Calculated properties

- Cu₂O grown at 1100 °C (anion share 0.92) with Na at a doping level of 10^18 cm⁻³: HSE06 with PBEsol spin-orbit and vibrational shifts acceptor energy level 0.145 eV
- germanium containing 10^20.35 gallium atoms per cm³ as grown in a 10^−2.5 bar hydrogen ambient at 900 °C: HSE (25% exact exchange in Si, 33% in Ge) acceptor energy level 0.00983 eV
- GaN grown in a hydrogen ambient (10^0 bar, 1250 °C, anion share 0.9) with Mg at a doping level of 10^15.8 cm⁻³: VASP (PBEsol with hybrid band edges) (remark: hydrogen from H2 or its compound with the anion, whichever gives it the lower chemical potential) acceptor energy level 0.529 eV
- ZnO doped to 10^16.5 cm⁻³ with lithium, grown at 1200 °C in 10^0 bar of hydrogen with the anion chemical potential a fraction 0.85 of the way from the anion-poor to the anion-rich limit, and subsequently annealed at 950 °C: HSE (33% exact exchange) with charged-cell correction (remark: hydrogen from H2 or its compound with the anion, whichever gives it the lower chemical potential) acceptor energy level 0.499 eV
- GaSb doped to 10^19.35 cm⁻³ with zinc, grown at 425 °C in 10^−1 bar of hydrogen with the anion chemical potential a fraction 0.75 of the way from the anion-poor to the anion-rich limit, and subsequently annealed at 425 °C: HSE (33% exact exchange) with PBEsol spin-orbit shift acceptor energy level 0.0106 eV